DFT results

[r2SCAN+U] Cu2Ta4O11 (space group C2/c): elastic modulus (E) = 136 GPa
[r2SCAN meta-GGA] Ge4Si5O18 (space group C2): elastic modulus (E) = 83 GPa
[r2SCAN meta-GGA] Pt7I8Br6 (space group Cmce): elastic modulus (E) = 7 GPa
[r2SCAN+U] Mg4VO5 (space group R-3m): elastic modulus (E) = 310 GPa
[r2SCAN+rVV10] Sc10O6Se9 (space group C2/m): elastic modulus (E) = 141 GPa